First-principles data

compound  case  functional  remark  reactant complex energy with respect to the isolated molecule and the empty glass [eV]
hydrogenated amorphous SiCN with 39 atomic percent hydrogen (simulated as Si36N22C28H54)  reaction Si-C + CH3OH → Si-OCH3 + H-C of one molecule with one Si-C bond, one bond selected for low E_TS, r = 1.96 Å, θ(Si–C–X) = 102°/111°/121°, nearest neighbors of attacked Si: 1 N and 3 C, of leaving C: 1 H and 3 Si  rev-vdW-DF2 on r²SCAN+rVV10 geometries  not checked against measurements; the glass is a bond-switching model  -0.17
phosphosilicate glass with one P to eight Si (modelled as Si32P4O74)  reaction Si-O + H2 → Si-H + H-O of one molecule with one Si-O bond, at one 1.62 Å bond picked as typical, with the attacked Si bonded to 4 O, and the leaving O to 2 Si at an angle of 137° to the bond  r²SCAN+rVV10  not checked against measurements; the glass is a bond-switching model  0.04